monoclinic NdBN2 [P21] / HSE06 (remark: 4f levels left out) / calculated bandgap: 2.75 eV